Computed values

When zinc-blende silicon carbide is calculated with DFT-r2SCAN, the computed largest energy gap near the Fermi level is 1.713 eV and the computed HOMO-LUMO gap is 1.713 eV. Measurements on it find a band gap of 2.3 eV (3C, indirect).